RPBE ΔSCF on r2SCAN+rVV10 geometries predicts that a surface Ir atom (bonded to O and 9 Ir, and to Ga of the adsorbate; 1.2 Å below the adsorbate-free surface's top heavy atom; one of 3 alike) beside reacted GaMe3 (split into CH3Ga (on Ir) and 2 × CH3 (on Ir)) on (111) surface of iridium with 25% of its fcc hollows occupied by oxygen in a 2×2 superstructure (surface coverage 0.98 nm⁻²) (remark: its lab check passed, but had no case like this; other products may be lower) has an Ir 4f7/2 BE (vs. EF, one-point calibration to experiment) of 60.67 eV and an Ir 4f7/2 binding energy shift relative to the substrate peak of -0.14 eV.